Ti$_2$ZnAl in P4/mmm, no. 123, (102)-oriented surface | r²SCAN | E$_{surf}$: 1.80 J/m^2
Fe$_8$Al$_2$Si in R-3m, no. 166 | r²SCAN | volume: 11.8 Å³/atom